When La12Co5In (space group Immm) is calculated with r²SCAN, the volume per atom is 29 Å3/atom.

We ran r²SCAN on Ca2LaNi3Pt6 (space group R-3m) and found that its volume per atom is 17 Å3/atom.

We ran r²SCAN+rVV10 on Rh2S2BrCl (space group Cm) and found that its volume per atom is 20 Å3/atom.

When Zr2Pt2Al (space group P4/mbm) is calculated with r²SCAN, the volume per atom is 19 Å3/atom.

When V2NiPd9 (space group P4/mmm) is calculated with r²SCAN, the volume per atom is 14 Å3/atom.

When ScMn4As2 (space group P42/mnm) is calculated with r²SCAN, the volume per atom is 15 Å3/atom.

We ran r²SCAN on Ac3Os2O10 (space group C2/m) and found that its volume per atom is 14 Å3/atom.

When W2Pd9Cu (space group P4/mmm) is calculated with r²SCAN, the volume per atom is 15 Å3/atom.

When C14H34N12O12S4 (space group P-1) is calculated with r²SCAN+rVV10, the volume per atom is 9 Å3/atom.

When FrCr(CO3)2 (space group R-3) is calculated with r²SCAN+U, the volume per atom is 14 Å3/atom.

When CsCuGaF6 (space group Imma) is calculated with r²SCAN, the volume per atom is 15 Å3/atom.

When K2CuHgF6 (space group I4/m) is calculated with r²SCAN+U, the volume per atom is 15 Å3/atom.